Simulation summary

Calculations on monoclinic ordered NaLiZnSe1.5S0.5 (Cm) with PBEsol (remark: doubtful) yield a mean electronic relative permittivity of 5.537 and a long-wavelength refractive index (mean over directions) of 2.353.
With PBEsol, we obtain for tetragonal ordered Cd0.5Zn0.5Se (P-4m2) (remark: doubtful) a mean electronic relative permittivity of 8.562 and a long-wavelength refractive index (mean over directions) of 2.926.
With PBEsol, we obtain for CdGeBr6 (R-3) (on the lattice of CdSiBr6) (remark: doubtful) a mean electronic relative permittivity of 7.050 and a long-wavelength refractive index (mean over directions) of 2.655.
With r2SCAN+D3(BJ)-ATM, we obtain for rhombohedral Ba3Sc4O9 (R3) (cell parameters taken from Ba3Lu4O9) a mean electronic relative permittivity of 4.239, a long-wavelength refractive index (mean over directions) of 2.059 and a birefringence (extraordinary less ordinary index) of 0.056.
Calculations on trigonal LiScSTe (P3m1) with HLE16 yield a mean electronic relative permittivity of 6.982 and a long-wavelength refractive index (mean over directions) of 2.642.
With r²SCAN, we obtain for In2AlGa3P6 (P1) a mean electronic relative permittivity of 9.137 and a long-wavelength refractive index (mean over directions) of 3.023.
With PBEsol, we obtain for orthorhombic FrRbKNaOBr2 (Imm2) a mean electronic relative permittivity of 3.091 and a long-wavelength refractive index (mean over directions) of 1.758.
Calculations on rhombohedral Ag4LiI5 (R-3m) (cell parameters taken from Na4LiI5) with PBEsol (remark: doubtful) yield a mean electronic relative permittivity of 6.363 and a long-wavelength refractive index (mean over directions) of 2.522.
With r2SCAN+D3(BJ)-ATM, we obtain for Cs2CdS2 (Ibam) a mean electronic relative permittivity of 3.763 and a long-wavelength refractive index (mean over directions) of 1.940.
Calculations on triclinic ordered Sn0.75Ge0.25S2 (P1) with r²SCAN yield a mean electronic relative permittivity of 5.257 and a long-wavelength refractive index (mean over directions) of 2.293.
With r²SCAN, we obtain for monoclinic Ca4PSbBr2 (P2/m) (remark: doubtful) a mean electronic relative permittivity of 5.498 and a long-wavelength refractive index (mean over directions) of 2.345.
With PBEsol, we obtain for triclinic Mg6S3OSe2 (P1) a mean electronic relative permittivity of 4.501 and a long-wavelength refractive index (mean over directions) of 2.122.
With EV93, we obtain for tetragonal BaAu2O4 (I41/a) a mean electronic relative permittivity of 5.918 and a long-wavelength refractive index (mean over directions) of 2.433.
Calculations on tetragonal Na2HgSiSe4 (I-42m) with r²SCAN yield a mean electronic relative permittivity of 5.461 and a long-wavelength refractive index (mean over directions) of 2.337.
Calculations on Ag2InGaBr4I4 (P1) with r2SCAN+D3(BJ)-ATM yield a mean electronic relative permittivity of 3.621 and a long-wavelength refractive index (mean over directions) of 1.903.
With r2SCAN+D3(BJ)-ATM, we obtain for Cs2KRbTe2 (P-4m2) a mean electronic relative permittivity of 3.284, a long-wavelength refractive index (mean over directions) of 1.812 and a birefringence (extraordinary less ordinary index) of 0.000.
With r2SCAN+D4, we obtain for tetragonal ordered Sr0.5Ca0.5O (P-4m2) a mean electronic relative permittivity of 3.140, a long-wavelength refractive index (mean over directions) of 1.772 and a birefringence (extraordinary less ordinary index) of 0.004.
Calculations on orthorhombic Mg3Hf2TiIr3Ga3 (Imm2) (ε_biax = +3.6% in the (001) plane) with PBEsol (remark: doubtful) yield a mean electronic relative permittivity of 21.04 and a long-wavelength refractive index (mean over directions) of 4.587.
With r2SCAN+D3(BJ), we obtain for tetragonal AgAl3As2Te2 (P-4m2) (ε_biax = +1.6% in the (100) plane) (remark: doubtful) a mean electronic relative permittivity of 8.060 and a long-wavelength refractive index (mean over directions) of 2.839.
Calculations on RbK4AuBi2 (R-3m) with r²SCAN (remark: doubtful) yield a mean electronic relative permittivity of 7.009 and a long-wavelength refractive index (mean over directions) of 2.647.
Calculations on orthorhombic Be4S3O (Amm2) with HLE16 yield a mean electronic relative permittivity of 4.162 and a long-wavelength refractive index (mean over directions) of 2.040.
With PBEsol, we obtain for tetragonal ordered Ga0.75Al0.25P (I-42m) a mean electronic relative permittivity of 10.00 and a long-wavelength refractive index (mean over directions) of 3.163.
With LDA, we obtain for tetragonal ordered Cs0.5Rb0.5NaSe (P4mm) a mean electronic relative permittivity of 4.212, a long-wavelength refractive index (mean over directions) of 2.052, a birefringence (extraordinary less ordinary index) of -0.015 and a lowest optical phonon at the zone centre (negative if imaginary) of 55.22 cm⁻¹.
Calculations on tetragonal NaAuS2 (P4/mbm) with PBEsol (remark: doubtful) yield a mean electronic relative permittivity of 8.031 and a long-wavelength refractive index (mean over directions) of 2.834.
Calculations on cubic BaGeF6 (barium hexafluorogermanate) (Fm-3m) with PBEsol yield a mean electronic relative permittivity of 1.890, a long-wavelength refractive index (mean over directions) of 1.375, a birefringence (extraordinary less ordinary index) of 0.000 and a lowest optical phonon at the zone centre (negative if imaginary) of -34.64 cm⁻¹.
With PBEsol, we obtain for tetragonal AgCuCdSiS4 (I-4) (remark: doubtful) a mean electronic relative permittivity of 7.637 and a long-wavelength refractive index (mean over directions) of 2.764.
With r2SCAN+D4, we obtain for rhombohedral BaAlGaB2O7 (R3) a mean electronic relative permittivity of 2.483, a long-wavelength refractive index (mean over directions) of 1.576 and a birefringence (extraordinary less ordinary index) of -0.066.
Calculations on orthorhombic barium disilicide (-3% strain along the [010] axis, no transverse cell relaxation) with r²SCAN (remark: doubtful) yield a mean electronic relative permittivity of 10.69 and a long-wavelength refractive index (mean over directions) of 3.270.
With r²SCAN, we obtain for MgAg2SiSe4 (Pmn21) a mean electronic relative permittivity of 6.055 and a long-wavelength refractive index (mean over directions) of 2.461.
Calculations on orthorhombic BeZn3SeTe3 (Pmm2) with r2SCAN+D3(BJ) yield a mean electronic relative permittivity of 7.332 and a long-wavelength refractive index (mean over directions) of 2.708.
With PBEsol, we obtain for tetragonal SrCu2SiS4 (I-42m) (ε_biax = +1.2% in the (001) plane) (remark: doubtful) a mean electronic relative permittivity of 7.505 and a long-wavelength refractive index (mean over directions) of 2.739.
With r2SCAN+D4, we obtain for monoclinic ordered Zn1.5Cd0.5OS (C2) (ε_biax = +1% in the (001) plane) a mean electronic relative permittivity of 5.403 and a long-wavelength refractive index (mean over directions) of 2.324.